DFT results

We ran transition-state theory on optB88-vdW//r2SCAN+rVV10 on MoCl5 adsorbed on a full inhibitor layer of ethanethiol (bound by EtSH → C2H5S* + ½ H2; 6.1 per nm²) on bare W(110) (1.48 nm² cell, gas at 10 Pa) (remark: not checked against measurements; each molecule is taken to wait as the bound ion; the adsorbed precursor is ionized, so this holds only at about one per cell; with estimated vibrations) and found that its lg θeq for molecular adsorption at 400 °C, with no reactions considered is -2.1.
We ran transition-state theory on optB88-vdW//r2SCAN+rVV10 on Mo(CO)6 adsorbed on a full inhibitor layer of ethanol (bound by EtOH → C2H5O* + ½ H2; 5.9 per nm²), less one molecule per cell, on bare Mo(110) (1.54 nm² cell, gas at 10 Pa) (remark: not checked against measurements; the adsorbed molecule has taken so much charge that it has all but reacted; the inhibitors move aside, over an unknown barrier; the reference layer relaxed to a lower form; with estimated vibrations) and found that its lg θeq for molecular adsorption at 250 °C, with no reactions considered is 0.0.
When bis(ethylcyclopentadienyl)ruthenium adsorbed on a full inhibitor layer of (3-aminopropyl)triethoxysilane (bound by APTES + H* → SiC7H18NO2* + C2H6O; 1.4 per nm²) on a-SiO₂ slab with 4.1 surface OH per nm² (1.45 nm² supercell, gas pressure 10 Pa) is calculated with transition-state theory on HSE06-D3(BJ)//r2SCAN+rVV10 (remark: not checked against measurements; one patch of a glass that a learned potential made; the slab has a lower form; with estimated vibrations), the lg θeq for molecular adsorption at 250 °C, with no reactions considered is -6.6.
When isopropoxodimethylaluminium adsorbed on Cu₂O(100) with bridging OH at an areal density of 5.6/nm², standing in for copper's native oxide (1.43 nm² supercell, gas pressure 10 Pa) is calculated with transition-state theory on optB88-vdW//r2SCAN+rVV10 (remark: not checked against measurements; includes a rearrangement of the surface), the lg θeq for molecular adsorption at 250 °C, with no reactions considered is -0.3.
When MoO2Cl2 adsorbed on a full inhibitor layer of 2,2,6,6-tetramethyl-3,5-heptanedione (enol) (bound by Hthd + NH2* → C11H19O2* + NH3; 1.7 per nm²), less one molecule per cell, on amorphous Si3N4 with 4.3 NH2 and 4.3 NH per nm² (1.16 nm² cell, gas at 10 Pa) is calculated with transition-state theory on optB88-vdW//r2SCAN+rVV10 (remark: not checked against measurements; one patch of a glass that a learned potential made; the reference layer relaxed to a lower form; the slab has a lower form; with estimated vibrations), the lg θeq for molecular adsorption at 400 °C, with no reactions considered is -4.2.
When (2,4-dimethylpentadienyl)(ethylcyclopentadienyl)ruthenium adsorbed on a full inhibitor layer of acetylacetone (enol) (bound by Hacac → C5H7O2* + ½ H2; 3.4 per nm²), less one molecule per cell, on clean (100) surface of TiN (1.78 nm² supercell, gas pressure 10 Pa) is calculated with transition-state theory on rev-vdW-DF2//r2SCAN+rVV10 (remark: not checked against measurements; its electronic state is in doubt; with estimated vibrations), the lg θeq for molecular adsorption at 250 °C, with no reactions considered is -11.1.
When butanethiol adsorbed on bare C54-phase TiSi₂(001) (1.57 nm² supercell, gas pressure 10 Pa) is calculated with transition-state theory on r2SCAN+rVV10 (remark: not checked against measurements; the slab has a lower form), the lg θeq for molecular adsorption at 250 °C, with no reactions considered is -0.7.
We ran transition-state theory on optB88-vdW//r2SCAN+rVV10 on H2 adsorbed on a full inhibitor layer of ethanol (bound by EtOH + OH* → C2H5O* + H2O; 4.1 per nm²) on a-TiO₂ slab with 4.1 surface OH per nm² (1.46 nm² supercell, gas pressure 10 Pa) (remark: r2SCAN+rVV10 missed its lab check on layers' densities and losses; one patch of a glass that a learned potential made) and found that its lg θeq for molecular adsorption at 250 °C, with no reactions considered is -7.3.